Calculated properties

SOGGA run on magnesium silver titanium selenide MgAg2TiSe4 in I-4, tetragonal finished: mean electronic relative permittivity = 8.964, long-wavelength refractive index (mean over directions) = 2.994
PBEsol run on rubidium palladium hydride RbPdH3 in P6_3/mmc, hexagonal finished: elastic constant C33 = 171.9 GPa, elastic constant C44 = 4.31 GPa, Poisson's ratio (Hill average) = 0.297
MACE-MPA-0 (machine-learned potential) run on GaAl3P3N in Amm2, orthorhombic finished: volume = 18.1 Å³/atom
PBEsol run on strontium gold phosphide Sr2AuP in R3m, rhombohedral finished: mean electron mass = 0.36 m_e
r2SCAN run on intermetallic MgZrRhCu in F-43m, cubic finished: energy of formation = -0.44 eV/atom
RPA@r²SCAN run on titanium osmium silicide TiOs2Si in Fm-3m, cubic finished: energy of formation = -0.61 eV/atom
PBEsol run on Nb3VP4 in P3m1 finished: density of states within about 0.2 eV of the Fermi level = 0.606 states/eV per atom, shear modulus (Hill average) = 95.56 GPa, Young's modulus (Hill average) = 244.7 GPa, elastic constant C11 = 267.8 GPa, elastic constant C12 = 111.3 GPa, elastic constant C13 = 161.6 GPa
PET-MAD-S 1.6+D3(BJ) (machine-learned potential) run on copper tin bromide Cu2SnBr6 in R-3, rhombohedral, under 8 GPa finished: volume = 21.3 Å³/atom